Calculated properties

Within RPBE on r2SCAN geometries, a Sc-on-Si substitution in hexagonal tantalum disilicide (space group P6222) (remark: not checked against measurements) is found to have a heat of solution of scandium (references: bulk Sc and bulk Si) of 1.32 eV.
Within PBEsol on r2SCAN geometries, an extra Ni atom in organosilicate glass (SiCOH) with one methyl group to each Si (net charge +2, Fermi energy at midgap, cell average over ground-state sites) (remark: not checked against measurements; the glass is a bond-switching model) is found to have an E_sol vs. bulk Ni of 5.87 eV and an E_sol (ref. free Ni atom) of 0.41 eV.
Within DD-PBE0 on r2SCAN geometries, Co interstitial in a-Ta3N5 (net charge +2, Fermi energy at midgap, cell average over ground-state sites) (remark: not checked against measurements; a learned potential made the glass; the glass settled further in some cells) is found to have an E_sol (ref. free Co atom) of -5.24 eV.
Within r²SCAN, boron trapped by the zirconium vacancy in orthorhombic zirconium disilicide (space group Cmcm) (B with 3 Si and 1 Zr neighbours, host Si off its lattice sites, vacancy formation included, B from B2H6 releasing H2, μ_Zr from elemental Zr) (remark: not checked against measurements) is found to have an energy of solution ΔE_sol (ZPE not included) of 4.78 eV and a ZPE-corrected solution energy of 4.42 eV.
Within r²SCAN, Pd interstitial in a-Si3N4 (net charge +2, Fermi energy at midgap, cell average over ground-state sites) (remark: not checked against measurements; a learned potential made the glass; the guest binds to a flaw of the glass in some cells; the glass settled further in some cells) is found to have an E_sol vs. bulk Pd of 3.49 eV and an E_sol (ref. free Pd atom) of -0.61 eV.
Re in an interstitial position in cubic titanium(IV) carbide (space group Fm-3m) was studied in optB86b-vdW on r2SCAN geometries (remark: not checked against measurements; it pushes an atom of Ti off its site), where its E_sol(Re) vs. bulk Re equals 8.95 eV.
Within r²SCAN, Rh interstitial in a-La2Si2O7 (net charge +1, Fermi energy at midgap, cell average over ground-state sites) (remark: not checked against measurements; a learned potential made the glass; the glass settled further in some cells) is found to have an E_sol vs. bulk Rh of 1.91 eV and an E_sol (ref. free Rh atom) of -3.49 eV.
A Ge-on-W substitution in cubic tungsten mononitride (space group Pm-3m) was studied in r²SCAN (remark: not checked against measurements), where its heat of solution of germanium (references: bulk Ge and bulk W) equals 4.13 eV.
One H2O molecule in amorphous La2Si2O7 (at one cell's lowest site, centred 1.25 Å from the nearest atom of the undisturbed glass, closest contact H to O 1.49 Å) was studied in rev-vdW-DF2 on r2SCAN+rVV10 geometries (remark: not checked against measurements; a learned potential made the glass; bonds of the glass change; for the intact gas, which may also react with the glass; counted from a lower form of the glass), where its energy of solution from the gas phase (negative if energetically favourable) equals -1.37 eV.
Within optB86b-vdW on r2SCAN geometries, a Re-on-Al substitution in hexagonal vanadium aluminium carbide (space group P63/mmc) (remark: not checked against measurements) is found to have a heat of solution of rhenium (references: bulk Re and bulk Al) of 1.01 eV.
Within DD-PBE0 on r2SCAN geometries, Sb interstitial in a-AlN (net charge -1, Fermi energy at midgap, cell average over ground-state sites) (remark: not checked against measurements; a learned potential made the glass) is found to have an E_sol (ref. free Sb atom) of 1.50 eV.
Within PBEsol on r2SCAN geometries, a K-on-Al substitution in tetragonal copper dialuminide (space group I4/mcm) (element-rich limits at μi = μi(pure element) or where a vacancy formation energy reaches zero, other compounds neglected) (remark: not checked against measurements) is found to have a heat of solution of bulk potassium at the Cu-rich limit of 2.37 eV and a heat of solution of bulk potassium at the Al-rich limit of 2.63 eV.